DFT results

gold (Au) (space group Fm-3m, cubic), Au-site Ta impurity at the 60° dislocation (b = 1/2⟨110⟩), b = 1/2⟨110⟩, line direction ⟨110⟩, slip plane (111), defect spacing of 8.7 Å along the line / DFT-PBEsol / Ta nearest-neighbour distance in bulk 2.84 Å / q_Löwdin(Ta), bulk -0.16 e